Compound	Symmetry	Case	Functional	Remark	Result
methylated amorphous SiO₂ with 2.8 Si-CH₃/nm² and 1.4 OH/nm² (model of SiOCH)	-	reaction [C2H3O2]* + Ru(acac)3 → acac* + [C2H3O2]Ru(acac)2 (Ru(acac)3 = tris(acetylacetonato)ruthenium) at a full inhibitor layer of acetic acid (bound by AcOH + OH* → C2H3O2* + H2O; 0.7 per nm²), 1.45 nm² periodic slab model	r2SCAN+rVV10	an unconfirmed saddle; one patch of a glass that a learned potential made; the slab may have a lower form	Bader charge on the reacting Si atom in the transition state 3.34 e; Bader charge on the reacting Ru atom in the transition state 1.69 e
InGaZnO₄ in the amorphous phase	-	O atom (bonded to 2 In and 1 Ga; 3.76 Å from the defect) at interstitial H (charge -1; as a hydroxyl; nearest metals In at 2.6 Å, Zn at 2.6 Å, Ga at 2.7 Å, Ga at 2.8 Å and In at 3.0 Å)	LAK on r2SCAN geometries	such values missed their lab check; a learned potential made the glass; metals trap two of the electrons, and in HSE06 such forms are almost never as stable as charge +1; includes a lasting rearrangement of the glass	¹⁷O NMR quadrupolar coupling parameter C_Q -4.65 MHz
zinc-blende Ge₀.₅Si₀.₅	-	substitutional Sb impurity at the Ge site, ordered approximant, net defect charge +1 e	r²SCAN	-	onsite force constant Φii of the antimony atom along any direction 12.3 eV/Å²
alpha-Al2O3	R-3c	Mo on Al's site	r²SCAN	-	QTAIM charge of the Mo atom with the defect in the +3 charge state 2.93 e; QTAIM charge of the Mo atom with the defect in the +2 charge state 2.65 e; QTAIM charge of the Mo atom with the defect in the +1 charge state 2.31 e; QTAIM charge of the Mo atom with the defect in the 0 charge state 1.88 e; QTAIM charge of the Mo atom with the defect in the -1 charge state 1.31 e; QTAIM charge of the Mo atom with the defect in the -2 charge state 0.67 e
wurtzite GaN	P63mc	N on Ga's site, charge +1, spin 1/2, about C3v symmetry, nucleus: Ga with 4 N at 1.93 to 1.94 Å, 4.9 Å from the atom with the most spin	DD-PBE0 on HSE06 geometries	-	⁶⁹Ga quadrupole coupling constant 5.44 MHz; Voronoi spin population of the atom 0.001 electrons
the reaction CH3C(CH2)C(CH3)CHO* + O* → CH3C(CH)C(CH3)CHO* + OH* on Ru(10-15)	-	-	harmonic transition-state theory on RPBE//rev-vdW-DF2	-	lg(kf/s⁻¹) at 200 °C, site-normalised, unit coverages -6.6; lg(kf/s⁻¹) at 300 °C, site-normalised, unit coverages -3.1; lg(kf/s⁻¹) at 400 °C, site-normalised, unit coverages -0.6; log10(k_rev/s⁻¹) at 300 °C, per site at unit coverages 5.9
unsupported 6-cation-layer (001) slab cleaved from ferroelectric o-Hf₀.₅Zr₀.₅O₂ (Pca21)	-	polar axis c, Hf and Zr in alternate planes, in-plane lattice relaxed, with areas as cut, with 1 × (OH⁻ added on the positive face and H⁺ added on the negative face) per 26 Å² cell	r2SCAN+rVV10	not checked against measurements	interlayer relaxation between cation layers 1 and 2 relative to the bulk (numbered from the positive polar surface) -3.9 %; interlayer relaxation between cation layers 2 and 3 relative to the bulk (numbered from the positive polar surface) -0.2 %; interlayer relaxation between cation layers 3 and 4 relative to the bulk (numbered from the positive polar surface) -0.3 %; interlayer relaxation between cation layers 4 and 5 relative to the bulk (numbered from the positive polar surface) 0.7 %; interlayer relaxation between cation layers 5 and 6 relative to the bulk (numbered from the positive polar surface) -1.2 %
F adsorbed on clean Al(111), coverage 10.9 nm⁻²	-	reaction HF(g) → F(surface) + 1/2 H2(g), in-plane supercell area: 0.83 nm2	r2SCAN+rVV10	this method missed its lab check; a rebuilt layer, which a real surface needn't reach	mean energy change of the reaction on going from zero to this coverage -1.84 eV
the reaction Mo(N(CH3)2)* → Mo* + N(CH3)2* on Si-terminated hexagonal MoSi2(10-11)	-	-	r2SCAN+rVV10//rev-vdW-DF2	the same calculation in rev-vdW-DF2 missed its lab check; the saddle has no imaginary mode on a rigid slab	barrier height from the adsorbed reactant to the transition state 0.86 eV
the gas-phase dissociative electron attachment e⁻ + InH2(tBu) → InH2⁻ + tBu	-	-	r2SCAN-D4//ωB97X-D3(BJ)	not checked against measurements	thermochemical reaction threshold ΔE(0 K) 0.57 eV
(Mg, Nb)-codoped w-GaN with Mg on 25% and Nb on 12.5% of cation sites	-	fully relaxed, one Ga₃₀Mg₁₂Nb₆N₄₈ SQS, lowest unconstrained polarization switching pathway found for 48 f.u.	GGA-PBEsol	not checked against measurements	polarization switching barrier 73.5 meV per formula unit
bilayer of WSSe (S-W-Se from the bottom) in AbA BaB stacking	-	atomic planes listed from the bottom, A/B/C for anions and a/b/c for cations	optB86b-vdW	not checked against measurements	Δφ (electrostatic potential in vacuum, above minus below) 1375.8 mV; interlayer shear mode frequency in the rigid-layer approximation 16.3 1/cm; interlayer breathing mode frequency in the rigid-layer approximation 28.1 1/cm
HCl* → Cl* + H* on N-precovered Mo(110) (8.0 N/nm²)	-	periodic surface cell of 1.12 square nanometres	RPBE//rev-vdW-DF2	not checked against measurements; an adsorbed state may be short-lived	ΔEr (each adsorbed species calculated separately) -0.63 eV
ScCl₃ + AlI₃ → ScCl₂I + AlClI₂ (gas-phase ligand exchange)	-	-	collision-limit rate theory on CCSD(T)//ωB97X-D3(BJ)	not checked against measurements; no saddle was found, and the real rate may be far lower; one step's saddle wasn't found in DFT; the pair may be trapped as a complex	log10 of an upper limit on the rate constant (cm³ molecule⁻¹ s⁻¹) at 100 °C in the high-pressure limit -9.7; log10 of an upper limit on the rate constant (cm³ molecule⁻¹ s⁻¹) at 200 °C in the high-pressure limit -9.7; log10 of an upper limit on the rate constant (cm³ molecule⁻¹ s⁻¹) at 300 °C in the high-pressure limit -9.6; log10 of an upper limit on the rate constant (cm³ molecule⁻¹ s⁻¹) at 400 °C in the high-pressure limit -9.6
reaction Rh(cod)(Cp)* → Rh(cyclo[CCHCHCHCH])(cod)* + H* on Rh(111)	-	cod: 1,5-cyclooctadiene	rev-vdW-DF2	-	C-H separation at the saddle point for the dissociating bond 1.43 Å; ν‡ (magnitude of the imaginary frequency, fixed slab) 254 1/cm; net atomic Bader charges summed over the adsorbate in the transition state 0.15 e; ZPE difference between transition state and initial state -0.13 eV
NiAl	Pm-3m	in tension along [110], other stresses relaxed	GGA-PBEsol	past the first instability in r2SCAN	true tensile stress at 10% strain 18.6 GPa; true tensile stress at 12.5% strain 21.6 GPa; true tensile stress at 15% strain 23.8 GPa; true tensile stress at 17.5% strain 25.4 GPa; true tensile stress at 20% strain 26.0 GPa; true tensile stress at 22.5% strain 26.0 GPa